Calculated properties

Q: What does a learned potential, Reuss's bound at 300 K, on a structure that the potential relaxed and DFT didn't give for NiSi2P3 (Imm2)?
A: The Reuss bulk modulus at 300 K by a learned potential is 114.2 GPa.

Task: estimate the a learned potential, Reuss's bound at 300 K, on a structure that the potential relaxed and DFT didn't result for Co5LaP3 (Cmcm).
Answer: Reuss bulk modulus at 300 K by a learned potential 176.7 GPa

Task: estimate the a learned potential, Reuss's bound at 300 K, on a structure that the potential relaxed and DFT didn't result for Cu2BaSe2 (Pnma).
Answer: Reuss bulk modulus at 300 K by a learned potential 60.1 GPa

Task: estimate the a learned potential, Reuss's bound at 300 K, on a structure that the potential relaxed and DFT didn't result for LiNiO2 (C2/m).
Answer: Reuss bulk modulus at 300 K by a learned potential 124.5 GPa

Task: estimate the a learned potential, Reuss's bound at 300 K, on a structure that the potential relaxed and DFT didn't result for CrCoLi2O4 (P2/m).
Answer: Reuss bulk modulus at 300 K by a learned potential 139.2 GPa

Task: estimate the a learned potential, Reuss's bound at 300 K, on a structure that the potential relaxed and DFT didn't result for Pd3La3Sb4 (I-43d).
Answer: Reuss bulk modulus at 300 K by a learned potential 82.7 GPa

Q: What does a learned potential, Reuss's bound at 300 K, on a structure that the potential relaxed and DFT didn't give for cadmium(II) selenide (CdSe) (F-43m)?
A: The Reuss bulk modulus at 300 K by a learned potential is 56.8 GPa.
Experimentally, CdSe (P63mc) has a bulk modulus of 53 GPa.

Q: What does a learned potential, Reuss's bound at 300 K, on a structure that the potential relaxed and DFT didn't give for anti-Th3P4-type La4Sb3?
A: The Reuss bulk modulus at 300 K by a learned potential is 61.6 GPa.

Q: What does a learned potential, Reuss's bound at 300 K, on a structure that the potential relaxed and DFT didn't give for LaB2C4 (Cc)?
A: The Reuss bulk modulus at 300 K by a learned potential is 132.4 GPa.

Task: estimate the a learned potential, Reuss's bound at 300 K, on a structure that the potential relaxed and DFT didn't result for trizinc divanadate (Zn3V2O8) (P21/c).
Answer: Reuss bulk modulus at 300 K by a learned potential 48.6 GPa
In experiments on Zn3V2O8 (Cmce), the bulk modulus is 120 GPa (298 K, X-ray diffraction).

Task: estimate the a learned potential, Reuss's bound at 300 K, on a structure that the potential relaxed and DFT didn't result for Cu6MgPr2 (C2/m).
Answer: Reuss bulk modulus at 300 K by a learned potential 74.5 GPa

Task: estimate the a learned potential, Reuss's bound at 300 K, on a structure that the potential relaxed and DFT didn't result for YNiSi (Pnma).
Answer: Reuss bulk modulus at 300 K by a learned potential 112.4 GPa

Q: What does a learned potential, Reuss's bound at 300 K, on a structure that the potential relaxed and DFT didn't give for MgRh2Ge (Fm-3m)?
A: The Reuss bulk modulus at 300 K by a learned potential is 176.5 GPa.

Q: What does PET-OMAD, Reuss's bound at 300 K (on a structure that the potential relaxed and DFT didn't) give for YTcGeSi (Cmcm)?
A: The Reuss bulk modulus at 300 K by a learned potential is 105 GPa.